First-principles data

| Compound | Symmetry | System | experimental value | Functional | Remark | Result |
|---|---|---|---|---|---|---|
| ClHgIO2PbSr | Cm | - | - | hybrid DFT (HSE06) | - | frequency of the lowest Γ-point optical mode (negative values denote imaginary frequencies) 48.91 cm^-1 |
| AsCaCdCl | R-3m | - | - | r2SCAN+D3(BJ) | without LO-TO splitting | highest Γ-point phonon frequency 248 cm^-1 |
| Tl2ZrCl4IBr | Cm | +4.5% biaxial strain in the (001) plane | - | DFT-PBEsol | - | average high-frequency dielectric constant 4.343; polarization-averaged long-wavelength refractive index 2.084 |
| Ir2Si | Fm-3m | - | - | DFT-PBEsol | without LO-TO splitting | highest Γ-point phonon frequency 393 cm^-1 |
| Al5N2As3 | R3m | - | - | GAM | - | formation energy 0.30 eV per atom |
| AgCaLaY | P4mm | - | - | DFT-PBEsol | - | bulk resistivity at room temperature 89.9 uOhm cm |
| LaYTa2O8 | P2 | - | - | r2SCAN+rVV10 | - | formation energy -3.58 eV per atom |
| Se3SnTe3Zr2 | Cm | - | - | r2SCAN+rVV10 | - | mean distance between the tin site and the 6 closest atoms 2.814 Å |
| HfSSe5TiZr | Cm | - | - | r2SCAN+D3(BJ) | - | crystallographic density Dx 5.746 g/cc; mean NN distance 2.568 Å; lattice parameter a 13.85 Å; b-axis lattice constant 3.678 Å; length of lattice vector c 8.808 Å; lattice angle β of the conventional cell 106.4 deg |
| HfCu3S4 | P-43m | - | - | hybrid DFT (HSE06) | without LO-TO splitting | highest Γ-point phonon frequency 390 cm^-1 |
| cinnabar (HgS) | - | (11-20)-plane biaxial strain: +1.6%, cell clamped out of plane | - | rVV10 | - | strain energy 2.358 meV per atom; average in-plane normal stress (+ tensile, − compressive) 0.895 GPa |
| AlP | P42/mnm | - | AlP (cubic, F-43m): density 2.4 g/cm³ (300 K) | DFT (r2SCAN) | - | lattice parameter a 6.634 Å; length of lattice vector c 3.893 Å; crystallographic density Dx 2.247 g/cc; mean NN distance 2.352 Å; minimum first-shell distance around Al 2.352 Å; maximum first-shell Al–neighbour separation r_max 2.386 Å |
| Ca2MgN2 | C2/m | - | - | r2SCAN+rVV10 | - | atomic volume 17.1 Å³ per atom |
| Be5Zn | F-43m | - | - | DFT-PBEsol | - | frequency of the lowest Γ-point optical mode (negative values denote imaginary frequencies) 235.0 cm^-1; λe-ph 0.297; electron mean free path λ (300 K) 16.74 nm |
| Ag2CdGeTe4 | I-4 | - | - | PET-MAD-S 1.6 (machine-learned potential) | - | frequency of the lowest Γ-point optical mode (negative values denote imaginary frequencies) 24.51 cm^-1; lattice thermal conductivity (κxx + κyy + κzz)/3 at 300 K 1.235 W/(m K); lattice contribution to the thermal conductivity normal to the c axis at 300 K 1.225 W/(m K); κph ∥ c at 300 K 1.255 W/(m K); mean κ_lat of the monoisotopic crystal at T = 300 K 1.243 W/(m K) |
| CaSe2SnSr2Te2 | P2/m | +3.6% shear deformation between [001] and [010] | - | DFT (LDA) | - | computed direct gap Eg,dir 1.627 eV |
| NTaZr3 | Pm-3m | - | - | hybrid DFT (HSE06) | - | formation energy -0.71 eV per atom |
| MgS2Zn | I-42d | 2 GPa | - | r2SCAN+D3(BJ) | - | average high-frequency dielectric constant 4.518; polarization-averaged long-wavelength refractive index 2.126; linear birefringence (e-ray index minus o-ray index) 0.015 |
| CaCu5-type Pt5Sr | - | biaxially strained by +2.4% in the (10-10) plane | - | HSEsol | - | DOS within ~0.2 eV of EF 0.459 states/eV per atom; strain energy 20.83 meV per atom; average in-plane normal stress (+ tensile, − compressive) 7.503 GPa |
| TaGeSi | F222 | - | - | TM | - | DOS within ~0.2 eV of EF 0.342 states/eV per atom |
| AuBiO2 | P21/m | - | - | DFT (r2SCAN) | - | atomic volume 17.5 Å³ per atom |
| InLiMn2Sn2 | Imma | - | - | rev-vdW-DF2 | - | DOS within ~0.4 eV of EF 0.674 states/eV per atom; largest single-site spin moment (m_max) 3.343 μ_B |
| CdHg3SeTe3 | Cm | - | - | PET-OMat-S (machine-learned potential) | - | bulk modulus B0 36 GPa |
| NbLiCu4 | F-43m | - | - | DFT (r2SCAN) | - | DOS within ~0.2 eV of EF 0.650 states/eV per atom; ħω_p (directional average) 3.136 eV; product of resistivity and electron mean free path, averaged over directions 14.30 10⁻¹⁶ Ω m² |